Computed values

RuCoPbO6 (P312)
functional: PBEsol
computed band gap: 0.00 eV

Sc2GaAlN4 (C2/m), at 8 GPa
functional: DD-r2SCANH
computed band gap: 2.31 eV

BeZn2Te3 (P3m1), pressure: 1 GPa
functional: PBEsol
computed band gap: 1.81 eV

CaSO4 (Pmn21)
functional: DD-r2SCANH
computed band gap: 10.27 eV

LaSnO (P4/nmm)
functional: HISS
computed band gap: 0.00 eV

GaB2NSb2 (P3m1), on the lattice of GaB2NAs2
functional: HSEsol
computed band gap: 0.00 eV

Ba2TaSnO6 (Fm-3m)
functional: HSE06
computed band gap: 0.00 eV

Zr2RuVN4 (P3m1), keeping the Zr2NbVN4 lattice
functional: HISS
computed band gap: 0.00 eV